We ran PET-MAD-S 1.6 (machine-learned potential) on Zr5HfN6 [C2/m] and found that its shear modulus (VRH average) is 130.8 GPa and its aggregate Young's modulus Y (VRH) is 324.8 GPa.
We ran r²SCAN on ZrPbSr2O6 [Fm-3m] and found that its theoretical smallest direct gap is 3.227 eV.
We ran PBE+rVV10L on TiSnSr2O6 [P4/mmm] and found that its ΔHf is -2.76 eV/atom.
When W4SSe7 [P3m1] is calculated with PBE+D3(BJ), the mass density is 9.348 g/cm^3, the ⟨dNN⟩ is 2.515 angstrom, the length of lattice vector a is 3.264 angstrom, the cell length c is 25.42 angstrom and the average nearest-neighbor distance at the 6-coordinate W site is 2.520 angstrom.